Calculated properties

With rev-vdW-DF2, we obtain for the reaction Rh(hfac)(CO)2* → Rh(CO)2* + hfac* on Rh(111) precovered with 10.2 Si per nm² (1.57 nm² cell, hfac: hexafluoroacetylacetonate) (remark: this method missed its lab check on clean surfaces' barriers; the surface itself rearranges) an activation energy from the adsorbed reactant of 0.23 eV. Calculations on bond scission in AlCl₃* yielding AlCl₂* + Cl* on Al-terminated Al₃Ti(110) after adsorption of an additional 17.1 Al atoms nm⁻² (1.4 nm² surface supercell) with optB88-vdW//rev-vdW-DF2 (remark: the same calculation in rev-vdW-DF2 missed its lab check on clean surfaces' barriers; the surface itself rearranges) yield an activation energy from the adsorbed reactant of 0.22 eV. Calculations on F trapped at a vacancy of Co in CoSi2 (Fm-3m) (F next to 2 Si) with PBEsol on rescaled r²SCAN geometries (remark: not checked against measurements) yield a binding energy E_b between the vacancy and the F interstitial (zero-point vibrations omitted, positive if binding is favourable) of 1.17 eV and a vacancy trap binding energy for the fluorine interstitial (attraction positive, r2SCAN ZPVE included) of 1.16 eV. With r²SCAN with semicore states, we obtain for an O atom (bonded to 2 In, 1 Ga and 1 Zn at 1.89 to 2.23 Å) in non-crystalline In–Ga–Zn oxide with [In]:[Ga]:[Zn] = 4:1:1 (quenched sample no. 7, free of defects) (remark: such values missed their lab check; a learned potential made the glass) a ¹⁷O quadrupolar coupling constant C_Q of -1.84 MHz. With ωB97X-D3(BJ), we obtain for the gas-phase abstraction Hf(N(CH3)2)3Cp + OH → Hf(CH3NCH2)(N(CH3)2)2Cp + H2O a reaction entropy change ΔS at 298 K and a pressure of 1 bar of -1.0 J/(mol K) and a zero-point vibrational energy contribution to the heat of reaction of 0.4 kJ/mol. With rev-vdW-DF2, we obtain for the reaction HCOOH* → COOH* + H* on Ru(10-15) precovered with 1.8 acac per nm² (1.69 nm² cell, acac: acetylacetonate) (remark: the saddle is mainly another motion than the bond's breaking) a breaking C-H bond distance at the TS of 1.14 Å, an imaginary frequency of the transition state (magnitude, rigid slab) of 207 cm^-1, a Q_ads^TS (Bader, net) of -0.39 e and a ZPE(TS) − ZPE(reactant state) of -0.05 eV. With PBEsol on HSE06 geometries, we obtain for the C-C pair (CN–CN) in sinoite (Si₂N₂O) (0 charge state, S = 1, near-C1 symmetry) a N↑ − N↓ summed over all C atoms of 1.52 electrons, a N↑ − N↓ summed over all N atoms of 0.19 electrons, a N↑ − N↓ summed over all O atoms of 0.16 electrons and a N↑ − N↓ summed over all Si atoms of 0.14 electrons. Calculations on La on Hf's site next to a vacancy of O in HfSiO4 (I41/amd) (in its lowest form at each charge) with HSE06 (remark: the supercell may bias an open shell's anisotropy; not checked against measurements) yield a change in formation energy per unit tensile biaxial strain in the (001) plane for charge state -2 with the Fermi level at the valence band maximum of -197 meV/%, a strain derivative of the defect formation energy for uniaxial stress along [100] (tensile strain positive), charge state -2, E_F at the VBM, minimum over defect orientations of -141 meV/% and a strain coefficient of the formation energy (tension positive) for uniaxial loading along [100] with free lateral relaxation, most positive over orientations, charge -2, Fermi level at E_V of -46 meV/%. Calculations on the band of the N-C stretch of CH3 bonded to N (mixed with the N-C stretch of CH2 bonded to C and N; C-C stretch of CH3 bonded to C; the 2nd highest in wavenumber of 3 such; 2 modes per cell) at the reacting site after the step O-H* + Hf(NEtMe)4 → O-Hf(NEtMe)3* + HNEtMe on OH-terminated amorphous SiO₂ (4.1 OH nm⁻²) (1.5 nm² supercell) with rev-vdW-DF2 (remark: one small patch, and a learned potential made the glass; the product may have lower forms) yield an average bond length for the stretching mode of 1.464 Å. Calculations on the N-vacancy pair (NB–VB) in hexagonal BN (at the measured lattice, charge +1, spin 1, about C2v symmetry, nucleus: B with 3 N at 1.43 to 1.47 Å, 2.51 Å from the atom with the most spin, mean of 2 alike) with HSE06 (remark: in a test radical the isotropic part was over 25% off the all-electron value) yield a ¹¹B isotropic HFCC of -1.31 MHz and an A_dip(¹¹B) (A∥ = A_iso + 2A_dip) of -0.53 MHz. Calculations on solid Fe(C7H5Cl2)(C5H5) (C7H5Cl2 has SMILES ClC(Cl)=C[c-]1cccc1) (molecular crystal, space group P21/c, 4 formula units per primitive cell) with r²SCAN+rVV10//rev-vdW-DF2 (remark: the same calculation in rev-vdW-DF2 missed its lab check on differences between like compounds) yield an electronic sublimation energy (no vibrational corrections) of 111.6 kJ/mol and a heat of sublimation at 298 K of 106.4 kJ/mol. Calculations on Mn interstitial in hydrogenated amorphous silicon nitride (a-SiN:H, 20 at.% H) (+2 charge state, Fermi level at the middle of the gap, averaged over supercells using the most stable site in each) with PBEsol on r²SCAN geometries (remark: not checked against measurements; the glass is a bond-switching model; the guest binds to a flaw of the glass in some cells) yield a solution energy with respect to elemental bulk Mn of 2.54 eV and a solution energy relative to a free Mn atom of -2.01 eV.